Al0.25Ga0.75N grown pseudomorphically on GaN(0001), Al atom (bonded to 1 H at 1.76 Å and 4 N at 1.93 to 2.00 Å; bonded to the added H; 1.6 Å into the Al0.25Ga0.75N from the interface at the Ga face (0001) of GaN) at interstitial H (charge -1; 2.3 Å into the Al0.25Ga0.75N from the interface at the Ga face (0001) of GaN) in a stack by HSE06 ΔSCF (remark: atoms' shifts narrowly missed their lab check; one small model of the interface; the alloy is an ordered stand-in; the frozen core made Al's shifts 12% off in test molecules) → Al 2p core-level shift relative to the mean binding energy inside defect-free Al0.25Ga0.75N -0.59 eV
amorphous Al2O3/amorphous InGa3Zn2O8 heterostructure, Al atom (bonded to 4 O at 1.74 to 1.81 Å; 2.2 Å from the defect's centre; 0.2 Å into the amorphous InGa3Zn2O8 from the interface) at an O vacancy (charge +2; 0.2 Å into the amorphous InGa3Zn2O8 from the interface) in a stack by PBEsol ΔSCF on HSE06 geometries (remark: atoms' shifts narrowly missed their lab check; one small model of the interface; includes a wider rearrangement of the stack; the frozen core made Al's shifts 12% off in test molecules; includes this model's interface dipole) → ΔE_B(Al 2p) referenced to the average line position inside the a-Al2O3 layer without the defect 0.22 eV, initial-state contribution to the Al 2p core-level shift relative to the mean line position inside defect-free amorphous Al2O3 0.38 eV, screening contribution to the Al 2p binding-energy shift with respect to the average inside the a-Al2O3 without the defect -0.16 eV